DFT results

We ran DFT (PBE) on O2 Rb1 Rh1 (space group R3̄m) and found that its net magnetic moment is 0.00 μB per atom.
When lithium tungstate (space group I4̄) (no spin) is calculated with DFT (PBE), the computed least direct gap is 4.98 eV.
When SrCO3 (space group R3m) is calculated with hybrid DFT (HSE06), the computed band gap is 6.27 eV.
When In1 Ni2 Sc4 Si4 (space group C2/m) is calculated with DFT (r2SCAN), the volume is 16.5 Å³ per atom.
We ran hybrid DFT (HSE06) on Li2CaGeO4 (space group I-42m) and found that its computed band gap is 6.18 eV.
We ran DFT (r2SCAN) on O6 Re1 Sr2 Ti1 (space group Fm3̄m) and found that its formation energy is -2.90 eV per atom.
We ran DFT (r2SCAN) on BaZnO2 (space group P3121) and found that its computed band gap is 2.86 eV.
When pyrargyrite silver thioantimonite is calculated with hybrid DFT (HSE06), the computed band gap is 1.89 eV. In the lab, Ag3SbS3 (R3c) shows a band gap of 1.77 eV (single crystal, thermal gap from intrinsic conductivity, conductivity vs temperature).
When As1 Ba3 I3 (space group Pmmm) is calculated with hybrid DFT (HSE06), the computed least direct gap is 1.80 eV.
We ran HSEsol on Ba3 Cl4 Cs2 Ge1 (space group Cmmm) and found that its density is 4.70 g/cm³ and its energy above competing phases is 134 meV/atom.
When KNaSO4 (space group P-3m1) is calculated with DFT (r2SCAN), the density is 2.72 g/cm³, the energy above competing phases is 34 meV/atom and the cohesive energy is 4.30 eV/atom.
When TiMoC2 (space group I41/amd) is calculated with DFT (r2SCAN), the bulk modulus is 312 GPa.
We ran hybrid DFT (HSE06) on Na2 O6 Ru1 Sb1 (space group R3̄) and found that its net magnetic moment is 0.00 μB per atom.
When TlBa2NbO6 (space group Amm2) is calculated with hybrid DFT (HSE06), the formation energy is -2.35 eV per atom.
When HgMnF6 (space group R-3) is calculated with r2SCAN+U, the density is 5.78 g/cm³.
We ran DFT (r2SCAN) on Li17 Sr2 (space group P6/mmm) and found that its net magnetic moment is 0.00 μB per atom.